DFT results

Crystal, Space group, System, Functional, Result
Cu5GaAl2, I4/mmm, "(100) slab, thickness t = 8.4 Å", PBEsol, density of states within about 0.2 eV of the Fermi energy 0.320 states/eV per atom
YScAgZn, F-43m, -, r2SCAN, density of states within about 0.2 eV of the Fermi energy 0.729 states/eV per atom; average Fermi velocity 4.282 10⁵ m/s
V3SiC, Cmcm, "(110) slab, thickness t = 11.5 Å", r2SCAN, density of states within about 0.2 eV of the Fermi energy 0.663 states/eV per atom
Mg5In6Ga, Immm, "(001) surface, 6.7 Å film", N12, density of states within about 0.2 eV of the Fermi energy 0.622 states/eV per atom
Ba8La, I4/mmm, "(100) slab, thickness t = 6.3 Å", PBEsol, density of states within about 0.2 eV of the Fermi energy 2.191 states/eV per atom
ScGeTe3, P21/m, "sheet, 2-layer", LDA, density of states within about 0.2 eV of the Fermi energy 0.420 states/eV per atom
CaHg, -, "(110) film, ~10 Å thick, outermost Hg replaced by Cd", PBEsol+D3, density of states within about 0.2 eV of the Fermi energy 0.762 states/eV per atom
MnP-type PdSi, Pnma, "(110) surface, 5.8 Å film", PBEsol, density of states within about 0.2 eV of the Fermi energy 0.468 states/eV per atom
LaPdBi2, P4/nmm, "(101) slab, thickness t = 8.4 Å", BLYP, density of states within about 0.2 eV of the Fermi energy 0.676 states/eV per atom
Ta5Nb2Ni6, R-3m, "(10-11) surface, 4.2 Å film", HSE06, density of states within about 0.2 eV of the Fermi energy 0.701 states/eV per atom
GaSb, I-4m2, -, vdW-DF3-opt2, density of states within about 0.2 eV of the Fermi energy 0.403 states/eV per atom; average Fermi velocity 11.70 10⁵ m/s
MoPtPd, -, "(110) film, ~11 Å thick, indexed on the ordered crystal's axes", HSEsol, density of states within about 0.2 eV of the Fermi energy 0.592 states/eV per atom
SrGa2Si2, P-3m1, -, LDA, density of states within about 0.2 eV of the Fermi energy 0.208 states/eV per atom
TaNbPd, P4/nmm, "(100) slab, thickness t = 6.5 Å", SCAN+rVV10, density of states within about 0.2 eV of the Fermi energy 1.170 states/eV per atom
MgLaCuGa2, I-4m2, -, WC, density of states within about 0.2 eV of the Fermi energy 0.471 states/eV per atom
Sc2NbZn, P4/mmm, "(110) slab, thickness t = 8.7 Å", PBEsol, density of states within about 0.2 eV of the Fermi energy 1.141 states/eV per atom
Pt4Pd4Bi, I4/mmm, "(100) slab, thickness t = 4.2 Å", r2SCAN, density of states within about 0.2 eV of the Fermi energy 1.605 states/eV per atom
GdRu4Sn6, I-42m, "(100) slab, thickness t = 10.2 Å", PBEsol, density of states within about 0.2 eV of the Fermi energy 0.674 states/eV per atom; spin polarization near E_F -7.01 %; maximum spin magnetic moment on a single atom 6.976 μ_B
Yb3Co, Pnma, "(100) slab, thickness t = 14.3 Å", r2SCAN+rVV10, density of states within about 0.2 eV of the Fermi energy 7.489 states/eV per atom
Ti5In2Sn, I4/mmm, -, PBEsol, density of states within about 0.2 eV of the Fermi energy 1.052 states/eV per atom; G_VRH 58.95 GPa; VRH-averaged elastic modulus E 151.2 GPa; second-order elastic constant C11 158.7 GPa; second-order elastic constant C12 107.7 GPa; second-order elastic constant C13 86.58 GPa
Zr6NbRh5, Immm, "(001) slab, thickness t = 20.6 Å", HSE06, density of states within about 0.2 eV of the Fermi energy 0.512 states/eV per atom
Ti4In, Immm, -, r2SCAN, density of states within about 0.2 eV of the Fermi energy 1.023 states/eV per atom
BaAg2In2, P4/nmm, -, vdW-DF3-opt1, density of states within about 0.2 eV of the Fermi energy 0.677 states/eV per atom
CaY4Rh5, P4/mmm, "(110) slab, thickness t = 9.6 Å", HSE12s, density of states within about 0.2 eV of the Fermi energy 0.451 states/eV per atom